Computed values

compound	system	functional	remark	result
Pt(111)/wz-Al0.67Sc0.33N(0001)/Pt(111) heterostructure under short-circuit conditions	8 cation planes thick, ordered alloy with zigzag chains of the rarer cation, fcc Pt strained to fit the film, abrupt single-domain model, with Ti in place of the metal of the electrode's first plane at its top interface, at the top electrode	r2SCAN+rVV10	this method missed its lab check; an electrode reconstructed; includes any change in the interface's bonding	Φ_n(P away from electrode) − Φ_n(P toward electrode) -0.31 eV; λ_eff of the electrode/film interface -0.013 Å
orthorhombic (Pca2_1) HfO2(001) ferroelectric capacitor with W(110) electrodes at zero bias	8 cation planes thick, bcc W strained to fit the film, abrupt single-domain model, polarization counted from cubic fluorite, with 1/2 O removed for each outermost cation at its top interface, at the bottom electrode	r2SCAN+rVV10	this method missed its lab check; includes any change in the interface's bonding	Φ_n(P away from electrode) − Φ_n(P toward electrode) -0.66 eV; λ_eff of the electrode/film interface -0.053 Å
orthorhombic (Pca2_1) ZrO2(001) ferroelectric capacitor with Mo(110) electrodes at zero bias	8 cation planes thick, bcc Mo strained to fit the film, abrupt single-domain model, polarization counted from cubic fluorite, with 1/2 F added for each outermost cation at its top interface, at the bottom electrode	LDA on r2SCAN+rVV10 geometries	the same calculation in r2SCAN+rVV10 missed its lab check; includes any change in the interface's bonding	Φ_n(P away from electrode) − Φ_n(P toward electrode) 0.00 eV
wurtzite-phase ZnO(0001) film with top and bottom MoSi2(110) electrodes shorted together	8 cation planes, tetragonal MoSi2 under the strain needed to match the film, sharp single-domain model	RPBE on r2SCAN+rVV10 geometries	the same calculation in r2SCAN+rVV10 missed its lab check; the electrode is strained by up to 5.6%; carriers spilled into the film in r2SCAN+rVV10, so barriers and fields reflect a pinned band edge, not the interface; includes any change in the interface's bonding	Φ_n(P away from electrode) − Φ_n(P toward electrode) -0.78 eV
a shorted capacitor of polar (Pca21) Hf0.5Zr0.5O2 (001) on Ti-ended TiN(111) and under Au(111)	8 cation planes thick, ordered alloy, rock-salt TiN and fcc Au strained to fit the film, abrupt single-domain model, polarization counted from cubic fluorite, at the bottom electrode	spin-polarized r2SCAN+rVV10 on geometries relaxed without spin	the same calculation in r2SCAN+rVV10 missed its lab check; an electrode reconstructed; includes any change in the interface's bonding	Φ_n(P away from electrode) − Φ_n(P toward electrode) 0.92 eV
polar tetragonal (P4mm) PbZr0.5Ti0.5O3(001) slab between the (001) faces of two short-circuited vanadium electrodes	16 cation planes thick, ending in (Zr,Ti)O2 below and PbO above, ordered alloy, bcc V strained to fit the film, single domain, at the bottom electrode	RPBE on r2SCAN+rVV10 geometries	the same calculation in r2SCAN+rVV10 missed its lab check; the electrode is strained by up to 5.3%; a band edge is near the Fermi level in r2SCAN+rVV10, so carriers may spill into the film; an interface reacted; carriers spilled into the film in r2SCAN+rVV10, so barriers and fields reflect a pinned band edge, not the interface; includes any change in the interface's bonding	Φ_n(P away from electrode) − Φ_n(P toward electrode) 0.41 eV
a shorted capacitor of polar (Pca21) Hf0.5Zr0.5O2 (001) between Ti-ended TiN(111) electrodes	8 cation planes thick, ordered alloy, rock-salt TiN strained to fit the film, abrupt single-domain model, polarization counted from cubic fluorite, with 1/2 O removed and 1/2 F added for each outermost cation at its top interface, at the top electrode	PBEsol on r2SCAN+rVV10 geometries	the same calculation in r2SCAN+rVV10 missed its lab check; includes any change in the interface's bonding	Φ_n(P away from electrode) − Φ_n(P toward electrode) 0.12 eV
short-circuited LaNiO3(001)/wurtzite GaN(0001)/LaNiO3(001) capacitor with LaO-terminated electrodes	N = 8 cation layers, cubic (Pm-3m) perovskite LaNiO3 electrodes in-plane strained to the film, one domain	LDA on r2SCAN+rVV10 geometries	the same calculation in r2SCAN+rVV10 missed its lab check; an electrode reconstructed; an interface reacted; includes any change in the interface's bonding	Φ_n(P away from electrode) − Φ_n(P toward electrode) 0.91 eV
zero-bias junction of FE HfO2(001) (Pca2_1) with Ti-terminated TiB2(0001) on both sides	8 cation monolayers, single-domain state, abrupt contacts to AlB2-type TiB2 strained onto the film, P defined relative to centrosymmetric cubic fluorite	r2SCAN+rVV10	this method missed its lab check; includes any change in the interface's bonding	Φ_n(P away from electrode) − Φ_n(P toward electrode) 0.43 eV; λ_eff of the electrode/film interface 0.038 Å
zero-bias junction of FE ZrO2(001) (Pca2_1) with Ti-terminated TiN(111) on both sides	8 cation planes thick, rock-salt TiN strained to fit the film, abrupt single-domain model, polarization counted from cubic fluorite, with 1/2 O removed for each outermost cation at its top interface, at the bottom electrode	RPBE on r2SCAN+rVV10 geometries	the same calculation in r2SCAN+rVV10 missed its lab check; a band edge is near the Fermi level in r2SCAN+rVV10, so carriers may spill into the film; electrons in the film probably pin an interface's barrier; includes any change in the interface's bonding	Φ_n(P away from electrode) − Φ_n(P toward electrode) 0.20 eV
orthorhombic (Pca2_1) Hf0.5Zr0.5O2(001) ferroelectric capacitor with Rh(110) electrodes at zero bias	film thickness 8 cation planes, chemically ordered alloy, face-centered cubic rhodium strained in-plane to match the film, atomically sharp interfaces, single-domain state, P measured from cubic fluorite	r2SCAN+rVV10	this method missed its lab check; includes any change in the interface's bonding	Φ_n(P away from electrode) − Φ_n(P toward electrode) -0.40 eV; λ_eff of the electrode/film interface -0.029 Å
a shorted capacitor of polar (Pca21) Hf0.5Zr0.5O2 (001) between W-ended WN(0001) electrodes	8 cation planes thick, ordered alloy, NiAs-type WN strained to fit the film, abrupt single-domain model, polarization counted from cubic fluorite	PBEsol with a finer k-mesh on r2SCAN+rVV10 geometries	the same calculation in r2SCAN+rVV10 missed its lab check; the electrode is strained by up to 7.2%; sensitive to spin; includes any change in the interface's bonding	Φ_n(P away from electrode) − Φ_n(P toward electrode) -0.15 eV
ferroelectric orthorhombic (Pca2_1) ZrO2(001) sandwiched between short-circuited Si-terminated NiSi2(001) electrodes	8 cation planes in the film, lattice mismatch taken up by straining the CaF2-type NiSi2, sharp-interface monodomain model, polarization relative to the cubic fluorite parent	PBEsol on r2SCAN+rVV10 geometries	the same calculation in r2SCAN+rVV10 missed its lab check; the electrode is strained by up to 5.8%; an electrode reconstructed; includes any change in the interface's bonding	Φ_n(P away from electrode) − Φ_n(P toward electrode) -0.01 eV
zero-bias junction of FE Hf0.5Zr0.5O2(001) (Pca2_1) with O-terminated RuO2(100) on both sides	8 cation planes thick, ordered alloy, rutile RuO2 strained to fit the film, abrupt single-domain model, polarization counted from cubic fluorite, with 1/2 N added for each outermost cation at its top interface, at the bottom electrode	TASK on r2SCAN+rVV10 geometries	the same calculation in r2SCAN+rVV10 missed its lab check; sensitive to spin; includes any change in the interface's bonding	Φ_n(P away from electrode) − Φ_n(P toward electrode) 1.80 eV
ferroelectric orthorhombic (Pca2_1) HfO2(001) sandwiched between short-circuited Co-terminated CoSi2(001) electrodes	8 cation planes in the film, lattice mismatch taken up by straining the CaF2-type CoSi2, sharp-interface monodomain model, polarization relative to the cubic fluorite parent	RPBE on r2SCAN+rVV10 geometries	the same calculation in r2SCAN+rVV10 missed its lab check; the electrode is strained by up to 5.6%; includes any change in the interface's bonding	Φ_n(P away from electrode) − Φ_n(P toward electrode) -1.55 eV
Pt(111)/wz-AlN(0001)/Pt(111) heterostructure under short-circuit conditions	8 cation planes thick, fcc Pt strained to fit the film, abrupt single-domain model, with 1 N removed and 1 O added for each outermost cation at its top interface, at the top electrode	TASK on r2SCAN+rVV10 geometries	the same calculation in r2SCAN+rVV10 missed its lab check; an electrode reconstructed; includes any change in the interface's bonding	Φ_n(P away from electrode) − Φ_n(P toward electrode) 2.34 eV
a shorted capacitor of wurtzite Al0.86Sc0.14N (0001) between Mo-ended MoN(0001) electrodes	8 cation planes thick, ordered alloy with zigzag chains of the rarer cation, NiAs-type MoN strained to fit the film, abrupt single-domain model	r2SCAN+rVV10	this method missed its lab check; includes any change in the interface's bonding	Φ_n(P away from electrode) − Φ_n(P toward electrode) -0.59 eV; λ_eff of the electrode/film interface -0.021 Å
a shorted capacitor of polar (Pca21) Hf0.5Zr0.5O2 (001) between Si-ended CoSi2(001) electrodes	8 cation planes thick, ordered alloy, fluorite-type CoSi2 strained to fit the film, abrupt single-domain model, polarization counted from cubic fluorite, with 1/2 O removed for each outermost cation at its top interface, at the top electrode	LDA on r2SCAN+rVV10 geometries	the same calculation in r2SCAN+rVV10 missed its lab check; the electrode is strained by up to 5.1%; includes any change in the interface's bonding	Φ_n(P away from electrode) − Φ_n(P toward electrode) 0.38 eV
a shorted capacitor of wurtzite Al0.67Sc0.33N (0001) between Mo(110) electrodes	8 cation planes thick, ordered alloy with zigzag chains of the rarer cation, bcc Mo strained to fit the film, single domain, with Ga in place of all the outermost cations at its top interface, at the bottom electrode	RPBE on r2SCAN+rVV10 geometries	the same calculation in r2SCAN+rVV10 missed its lab check; an interface reacted; includes any change in the interface's bonding	Φ_n(P away from electrode) − Φ_n(P toward electrode) -0.53 eV
polar tetragonal (P4mm) PbTiO3(001) slab between the (001) faces of two short-circuited chromium electrodes	16 cation planes thick, ending in TiO2 below and PbO above, bcc Cr strained to fit the film, abrupt single-domain model, at the top electrode	spin-polarized r2SCAN+rVV10 on geometries relaxed without spin	the same calculation in r2SCAN+rVV10 missed its lab check; carriers spilled into the film in r2SCAN+rVV10, so barriers and fields reflect a pinned band edge, not the interface; sensitive to the k-mesh; includes any change in the interface's bonding	Φ_n(P away from electrode) − Φ_n(P toward electrode) 0.05 eV
orthorhombic (Pca2_1) Hf0.5Zr0.5O2(001) ferroelectric capacitor with Pd(111) electrodes at zero bias	film thickness 8 cation planes, chemically ordered alloy, face-centered cubic palladium strained in-plane to match the film, atomically sharp interfaces, single-domain state, P measured from cubic fluorite	spin-polarized r2SCAN+rVV10 on geometries relaxed without spin	the same calculation in r2SCAN+rVV10 missed its lab check; the electrode is strained by up to 5.4%; includes any change in the interface's bonding	Φ_n(P away from electrode) − Φ_n(P toward electrode) -0.67 eV
orthorhombic (Pca2_1) HfO2(001) ferroelectric capacitor with Pd(111) electrodes at zero bias	thickness 8 cation planes, fcc-Pd strained in plane to the ferroelectric, atomically sharp interfaces, monodomain, polarization with respect to the cubic fluorite phase	r2SCAN+rVV10	this method missed its lab check; the electrode is strained by up to 5.3%; an electrode reconstructed; includes any change in the interface's bonding	Φ_n(P away from electrode) − Φ_n(P toward electrode) -0.75 eV; λ_eff of the electrode/film interface -0.053 Å
polar tetragonal (P4mm) PbTiO3(001) slab between the (001) faces of two short-circuited rhodium electrodes	16 cation planes thick, ending in TiO2 below and PbO above, fcc Rh strained to fit the film, abrupt single-domain model, at the bottom electrode	PBEsol on r2SCAN+rVV10 geometries	the same calculation in r2SCAN+rVV10 missed its lab check; carriers spilled into the film in r2SCAN+rVV10, so barriers and fields reflect a pinned band edge, not the interface; includes any change in the interface's bonding	Φ_n(P away from electrode) − Φ_n(P toward electrode) 1.09 eV
a shorted capacitor of polar (Pca21) Hf0.5Zr0.5O2 (001) between W(110) electrodes	8 cation planes thick, ordered alloy, bcc W strained to fit the film, abrupt single-domain model, polarization counted from cubic fluorite, with 1/2 O removed and 1/2 F added for each outermost cation at its top interface, at the top electrode	TASK on r2SCAN+rVV10 geometries	the same calculation in r2SCAN+rVV10 missed its lab check; includes any change in the interface's bonding	Φ_n(P away from electrode) − Φ_n(P toward electrode) -0.65 eV